First-principles data

- bixbyite In2O3 (space group Ia-3), point defect Ru_In, charge +1, spin 1, on the In site with 6 O at a mean 2.18 Å, about Ci symmetry: PBEsol on HSE06 geometries net spin magnetization summed over all In sites 0.06 electrons, net spin magnetization summed over all O sites 0.50 electrons, net spin magnetization summed over all Ru sites 1.44 electrons